Calculated properties

CNS2F5 (P-1, #2)
functional: a fit to the RPA's screening (on r²SCAN's bands)
inverse screening radius: 1.35 Å⁻¹

Sr2CaP2 (Pnma, #62)
functional: a fit to the RPA's screening (on r²SCAN's bands)
inverse screening radius: 1.17 Å⁻¹

Ca6HfO8 (Fm-3m)
functional: a fit to the RPA's screening (on r²SCAN's bands)
inverse screening radius: 1.40 Å⁻¹

Ga2GeTe (I-42d, #122)
functional: a fit to the RPA's screening (on r²SCAN's bands)
inverse screening radius: 1.15 Å⁻¹

Mg3V2O8 (Cmce, #64)
functional: a fit to the RPA's screening (on r²SCAN's bands)
inverse screening radius: 1.41 Å⁻¹

Ba2ZnWO6 (Fm-3m, #225)
functional: a fit to the RPA's screening (on r²SCAN's bands)
inverse screening radius: 1.45 Å⁻¹

ZnBeTe2 (I-42d, #122)
functional: a fit to the RPA's screening (on r²SCAN's bands)
inverse screening radius: 1.19 Å⁻¹

Y2ZrO5 (Pnma, #62)
functional: a fit to the RPA's screening (on r²SCAN's bands)
inverse screening radius: 1.48 Å⁻¹

Ag2HgGeTeSe3 (P1, #1)
functional: a fit to the RPA's screening (on r²SCAN's bands)
inverse screening radius: 1.18 Å⁻¹

MgTeO4 (Cmcm, #63)
functional: a fit to the RPA's screening (on r²SCAN's bands)
inverse screening radius: 1.36 Å⁻¹

ilmenite-type ZnSnO3 (R-3, #148)
functional: a fit to the RPA's screening (on r²SCAN's bands)
inverse screening radius: 1.44 Å⁻¹

ScAsS (Pnma)
functional: a fit to the RPA's screening (on r²SCAN's bands)
inverse screening radius: 1.30 Å⁻¹

Cs2AgNbSe4 (Fddd)
functional: a fit to the RPA's screening (on r²SCAN's bands)
inverse screening radius: 1.17 Å⁻¹

ScInS3 (Cmc21, #36)
functional: a fit to the RPA's screening (on r²SCAN's bands)
inverse screening radius: 1.24 Å⁻¹

CaMg3O4 (Cmmm, #65)
functional: a fit to the RPA's screening (on r²SCAN's bands)
inverse screening radius: 1.45 Å⁻¹

Al2GeS (I-42d, #122)
functional: a fit to the RPA's screening (on r²SCAN's bands)
inverse screening radius: 1.18 Å⁻¹

Ruddlesden-Popper Ca3Ti2O7
functional: a fit to the RPA's screening (on r²SCAN's bands)
inverse screening radius: 1.42 Å⁻¹

HgCd4Te5 (R3m, #160)
functional: a fit to the RPA's screening (on r²SCAN's bands)
inverse screening radius: 1.12 Å⁻¹

In3AsTeSe2 (Cm, #8)
functional: a fit to the RPA's screening (on r²SCAN's bands)
inverse screening radius: 1.14 Å⁻¹

Mg2CdSeS2 (Cmc21)
functional: a fit to the RPA's screening (on r²SCAN's bands)
inverse screening radius: 1.19 Å⁻¹

ScSbSe3 (Pnma, #62)
functional: a fit to the RPA's screening (on r²SCAN's bands)
inverse screening radius: 1.21 Å⁻¹

Ti3SnO8 (P2/m)
functional: a fit to the RPA's screening (on r²SCAN's bands)
inverse screening radius: 1.44 Å⁻¹

Ca2ScGaO5 (Ima2, #46)
functional: a fit to the RPA's screening (on r²SCAN's bands)
inverse screening radius: 1.41 Å⁻¹

Mg2ZnO3 (P-3m1, #164)
functional: a fit to the RPA's screening (on r²SCAN's bands)
inverse screening radius: 1.48 Å⁻¹